1. In3AlN3Sb (Pm), on the lattice of Ga3AlN3Sb: optPBE-vdW electronic density of states near the Fermi level (within about 0.2 eV) 0.226 states/eV per atom
2. Ga4BAs4Sb (R3m, rhombohedral): r²SCAN electronic density of states near the Fermi level (within about 0.2 eV) 0.043 states/eV per atom
3. tantalum tungsten sulfide Ta3WS6 (R3, rhombohedral): r²SCAN (remark: doubtful: the average over energy may be far from the value at the Fermi level itself, and can even change the other way) electronic density of states near the Fermi level (within about 0.2 eV) 0.512 states/eV per atom
4. MnBSn (P2_1/m, monoclinic): r2SCAN+rVV10 electronic density of states near the Fermi level (within about 0.2 eV) 0.386 states/eV per atom
5. TiPt2S3Se3 (P3m1, trigonal): rev-vdW-DF2 electronic density of states near the Fermi level (within about 0.2 eV) 0.189 states/eV per atom
6. gamma''-NbNi3, +1.5% biaxial strain parallel to (001): HSE electronic density of states near the Fermi level (within about 0.2 eV) 0.286 states/eV per atom, mean Fermi velocity ⟨vF⟩ 6.030 10⁵ m/s
7. Nb4W2RuCu intermetallic (R-3m, rhombohedral): GGA-PBEsol electronic density of states near the Fermi level (within about 0.2 eV) 0.590 states/eV per atom, G_Hill 83.19 GPa, E_VRH 222.8 GPa, elastic stiffness coefficient c11 346.9 GPa, elastic stiffness coefficient c12 183.7 GPa, elastic stiffness coefficient c13 163.1 GPa
8. LaNiBi (P63/mmc): DFT-LDA electronic density of states near the Fermi level (within about 0.2 eV) 0.529 states/eV per atom